DFT results

Q: What does r2SCAN give for wurtzite Zn0.67Mg0.33O with In on 4.17% of the cation sites and compensating vacancies on 2.08% of the cation sites (stress-free, one quasi-random Zn29Mg16In2O48 cell, single domain) (remark: the same calculation in r2SCAN+rVV10 missed its lab check)?
A: The piezoelectric constant d31 is -9.0 pm/V and the piezoelectric constant d15 is -9.7 pm/V.